Simulation summary

Q: What does PBEsol give for a (112̄0) slab of YCo₂Zn [R3m, rhombohedral] (6.0 Å thick)?
A: The surface formation energy is 1.79 J m⁻².

Q: What does r²SCAN-L give for Cu6InSn [P-6m2]?
A: The density of states N(E) averaged over approximately EF ± 0.4 eV is 0.292 states/eV per atom.

Q: What does mBEEF give for Y₃Cu [P4/mmm, tetragonal]?
A: The density of states N(E) averaged over approximately EF ± 0.4 eV is 1.257 states/eV per atom.

Task: estimate the r²SCAN result for a (101̄0) slab of V₂CrB₆ [P6/mmm, hexagonal] (4.4 Å thick) (remark: doubtful: it includes the strain energy of another functional's geometry).
Answer: surface formation energy 3.33 J m⁻²

Q: What does r²SCAN give for a (112̄0) slab of Cd₄ZnO₅ [R3m, rhombohedral] (5.2 Å thick)?
A: The surface formation energy is 0.89 J m⁻².

Task: estimate the r²SCAN result for a (110) slab of Zr₅Ru [P4/mmm, tetragonal] (6.9 Å thick).
Answer: E_vac − EF 3.81 eV

Q: What does PBEsol give for BaCa2LaNi [P4/mmm]?
A: The density of states N(E) averaged over approximately EF ± 0.4 eV is 0.987 states/eV per atom.

Q: What does PBEsol give for Rb₂Na₂Mg₃CdBi₄ [Fmm2, orthorhombic]?
A: The volume per atom is 32.9 Å3/atom.

Q: What does r²SCAN give for a (112̄0) slab of La₂CuSi [R3m, rhombohedral] (6.3 Å thick)?
A: The E_vac − EF is 2.96 eV.

Q: What does PBEsol give for the neutral Snᵢ defect in SrMg₂Ag₂Sn₂ [R3̄m, rhombohedral] (28-site supercell)?
A: The largest host-atom relaxation distance is 0.789 angstrom.

Q: What does vdW-DF-cx give for the (010) surface of BaWN3 [C2/m] (7.7 Å film) (remark: doubtful: it includes the strain energy of another functional's geometry)?
A: The surface formation energy is 0.91 J m⁻².

Q: What does r²SCAN give for a neutral S vacancy in NiTeS2 [R-3m] (28-atom cell)?
A: The average displacement of first-nearest-neighbor atoms away from the defect site is -0.047 angstrom and the largest host-atom relaxation distance is 0.745 angstrom.

Task: estimate the PBEsol result for the Sc_{Ti} defect (site 2 of 3) in TiCu₂Al [P4mm, tetragonal] (on 1 of 12 sublattice sites).
Answer: energy of substitution 0.29 eV

Q: What does r²SCAN give for the neutral V_{Sr} defect in Sr₂Au₃AgGa₄ [P4̄m2, tetragonal] (30-site supercell, all Δμ = 0 relative to the elemental phases)?
A: The defect formation enthalpy ΔHf is 3.41 eV.

Task: estimate the r²SCAN result for In₃GaAl₄As₈ [Pm, monoclinic].
Answer: computed largest Eg near the Fermi energy 1.220 eV and computed highest occupied to lowest unoccupied eigenvalue gap 1.220 eV

Q: What does r²SCAN give for a neutral Al vacancy in Ti3Pd2Al2 [R-3m] (28-atom cell, from the pure elements) (remark: doubtful)?
A: The defect formation enthalpy ΔHf is 3.34 eV.

Q: What does r²SCAN give for the (010) surface of La2Mo2C3 [C2/m] (5.1 Å film)?
A: The computed bandgap is 0.00 eV.

Q: What does HSE12 give for a (101) slab of CaLa₂O₂ [I4/mmm, tetragonal] (12.0 Å thick)?
A: The computed bandgap is 0.00 eV.

Task: estimate the PBEsol result for the neutral Ru_{Te} defect (3-fold site) in Ru₃Te₈ [R3̄, rhombohedral] (33-site supercell).
Answer: computed highest occupied to lowest unoccupied eigenvalue gap 0.000 eV

Q: What does MS2 give for the I_{Cl} defect (site 3 of 4) in SrCl₄ [P1̄, triclinic] (on 1 of 24 sublattice sites) (remark: doubtful: it includes the strain energy of another functional's geometry)?
A: The energy of substitution is -0.39 eV.

Q: What does r²SCAN give for a (112̄0) slab of MgYPd₄Sn₂ [R3̄m, rhombohedral] (9.2 Å thick) (remark: doubtful)?
A: The density of states N(E) averaged over approximately EF ± 0.2 eV is 0.466 states/eV per atom.

Task: estimate the LDA result for RuB [P-6m2].
Answer: density of states N(E) averaged over approximately EF ± 0.4 eV 0.307 states/eV per atom

Task: estimate the r²SCAN result for a (101) slab of body-centered tetragonal Sn [I4/mmm, tetragonal] (10.3 Å thick).
Answer: mean nearest-neighbour distance 3.139 angstrom, distance between the top and bottom atomic planes of the slab 7.560 angstrom and minimum distance between any two atoms 3.139 angstrom

Q: What does rSCAN give for In₃Ga₃PAs₅ [R3, rhombohedral]?
A: The volume per atom is 25.1 Å3/atom.